Simulation summary

InGa3As4 in P-43m
functional: r2SCAN
remark: without LO-TO splitting
top optical phonon: 250 cm-1

In1 Y5 in P4/mmm, no. 123
functional: LDA
volume: 28.1 Å³/atom